Simulation summary

Within vdW-DF3-opt2, La$_2$SSeH$_2$ [P-3m1, No. 164] is found to have a lowest zone-center optical phonon frequency (negative if imaginary) of 97.41 cm⁻¹.

Within PET-OMat-S (machine-learned potential), ScPtNiGa [P-6m2, No. 187] is found to have a lowest zone-center optical phonon frequency (negative if imaginary) of 64.96 cm⁻¹.

Within r2SCAN+D3(BJ), WMoS4 [P-6m2] (-3% uniaxial strain along [11-20]) is found to have a lowest zone-center optical phonon frequency (negative if imaginary) of 29.09 cm⁻¹.

Within PET-OMAD-S (machine-learned potential), MgHg$_7$SSe$_7$ [P3m1, No. 156] is found to have a lowest zone-center optical phonon frequency (negative if imaginary) of 11.84 cm⁻¹.